DFT results

boron nitride (BN) [#216], B knock-on, PKA coordinated by 4 N, 184-atom supercell, 0 K, recoil direction [-1 0.15 0.55], 46° from the direction to a bonded neighbor, impact parameter 0.7 Å with the N atom 2.9 Å ahead, single trajectory, PKA energy 97.2 eV by r²SCAN molecular dynamics => time of maximum potential energy 36.2 fs, PKA displacement at the potential energy maximum 3.83 Å, shortest B-B interatomic distance in the supercell during the trajectory 1.05 Å, minimum B–N distance reached in the cell 0.78 Å, shortest N-N interatomic distance in the supercell during the trajectory 1.05 Å